DFT results

r²SCAN predicts that an O atom (bonded to 1 Ga and 3 Zn; 3.99 Å from the defect) at an O vacancy holding two H (charge 0; as two H on metals; the missing O was bonded to 3 In and 1 Zn; nearest metals In at 1.8 Å, Zn at 2.0 Å, In at 2.2 Å, In at 2.6 Å and Ga at 3.5 Å) in amorphous InGaZnO4 (remark: not checked against measurements; a learned potential made the glass; includes a lasting rearrangement of the glass; with the core hole its sign may differ) has an initial-state O 1s core-level shift (CLS) from the mean O binding energy in the defect-free film of 0.48 eV and an O 1s binding energy shift without final-state effects, relative to the same atom in the absence of the defect of 0.02 eV.